{"formula": "orthorhombic AgPtBa3", "sg": "#65", "xc": "DFT (r2SCAN)", "interband ε_2 at 0.5 eV": 56, "interband ε_2 at 0.75 eV": 31, "interband ε_2 at 1 eV": 26, "interband ε_2 at 1.25 eV": 20, "interband ε_2 at 1.5 eV": 12, "interband ε_2 at 2 eV": 5.7}
{"formula": "orthorhombic Al4Ni2ScLa", "sg": "#38", "xc": "DFT (r2SCAN)", "interband ε_2 at 3 eV": 14, "interband ε_2 at 5 eV": 9.6}
{"formula": "tetragonal InZnPd2", "sg": "#123", "xc": "DFT (r2SCAN)", "interband ε_2 at 3 eV": 9.1, "interband ε_2 at 5 eV": 7.1}
{"formula": "Rh2ZnAl", "sg": "P4/mmm", "xc": "DFT (r2SCAN)", "interband ε_2 at 0.5 eV": 22, "interband ε_2 at 0.75 eV": 16, "interband ε_2 at 1 eV": 15, "interband ε_2 at 1.25 eV": 14, "interband ε_2 at 1.5 eV": 15, "interband ε_2 at 2 eV": 15}
{"formula": "monoclinic Al2Ga8In", "sg": "#12", "xc": "DFT (r2SCAN)", "interband ε_2 at 0.5 eV": 168, "interband ε_2 at 0.75 eV": 102, "interband ε_2 at 1 eV": 76, "interband ε_2 at 1.25 eV": 64, "interband ε_2 at 1.5 eV": 51, "interband ε_2 at 2 eV": 35}
{"formula": "rhombohedral CrSbSe2", "sg": "#166", "xc": "DFT (r2SCAN)", "interband ε_2 at 3 eV": 13, "interband ε_2 at 5 eV": 6.8}
{"formula": "tetragonal InNi2Ti2", "sg": "#127", "xc": "DFT (r2SCAN)", "interband ε_2 at 0.5 eV": 32, "interband ε_2 at 0.75 eV": 38, "interband ε_2 at 1 eV": 37, "interband ε_2 at 1.25 eV": 35, "interband ε_2 at 1.5 eV": 26, "interband ε_2 at 2 eV": 27}
{"formula": "tetragonal AlGaPt2Ca", "sg": "#119", "xc": "DFT (r2SCAN)", "interband ε_2 at 0.5 eV": 63, "interband ε_2 at 0.75 eV": 39, "interband ε_2 at 1 eV": 33, "interband ε_2 at 1.25 eV": 30, "interband ε_2 at 1.5 eV": 23, "interband ε_2 at 2 eV": 12}
{"formula": "rhombohedral RuNi3Sc2", "sg": "#166", "xc": "DFT (r2SCAN)", "interband ε_2 at 0.5 eV": 102, "interband ε_2 at 0.75 eV": 75, "interband ε_2 at 1 eV": 47, "interband ε_2 at 1.25 eV": 45, "interband ε_2 at 1.5 eV": 35, "interband ε_2 at 2 eV": 26}
{"formula": "cubic CuSe", "sg": "#216", "xc": "DFT (r2SCAN)", "interband ε_2 at 0.5 eV": 12, "interband ε_2 at 0.75 eV": 23, "interband ε_2 at 1 eV": 6.9, "interband ε_2 at 1.25 eV": 3.3, "interband ε_2 at 1.5 eV": 1.7, "interband ε_2 at 2 eV": 0.84}
{"formula": "orthorhombic GaPdSr", "sg": "#57", "xc": "DFT (r2SCAN)", "interband ε_2 at 0.5 eV": 52, "interband ε_2 at 0.75 eV": 45, "interband ε_2 at 1 eV": 33, "interband ε_2 at 1.25 eV": 25, "interband ε_2 at 1.5 eV": 21, "interband ε_2 at 2 eV": 18}
{"formula": "monoclinic PtPd2Y3", "sg": "#11", "xc": "DFT (r2SCAN)", "interband ε_2 at 0.5 eV": 64, "interband ε_2 at 0.75 eV": 43, "interband ε_2 at 1 eV": 31, "interband ε_2 at 1.25 eV": 24, "interband ε_2 at 1.5 eV": 17, "interband ε_2 at 2 eV": 14}
{"formula": "rhombohedral Zn2Au4MgSr", "sg": "#166", "xc": "DFT (r2SCAN)", "interband ε_2 at 0.5 eV": 72, "interband ε_2 at 0.75 eV": 35, "interband ε_2 at 1 eV": 43, "interband ε_2 at 1.25 eV": 32, "interband ε_2 at 1.5 eV": 23, "interband ε_2 at 2 eV": 11}
{"formula": "CaPtP", "sg": "P213", "xc": "DFT (r2SCAN)", "interband ε_2 at 0.5 eV": 34, "interband ε_2 at 0.75 eV": 45, "interband ε_2 at 1 eV": 31, "interband ε_2 at 1.25 eV": 16, "interband ε_2 at 1.5 eV": 9.6, "interband ε_2 at 2 eV": 14}
{"formula": "tetragonal Ga3Pt4ScY2", "sg": "#115", "xc": "DFT (r2SCAN)", "interband ε_2 at 0.5 eV": 82, "interband ε_2 at 0.75 eV": 53, "interband ε_2 at 1 eV": 32, "interband ε_2 at 1.25 eV": 24, "interband ε_2 at 1.5 eV": 18, "interband ε_2 at 2 eV": 13}
{"formula": "cubic AuMg23Y6", "sg": "#225", "xc": "DFT (r2SCAN)", "interband ε_2 at 3 eV": 8.0, "interband ε_2 at 5 eV": 2.8}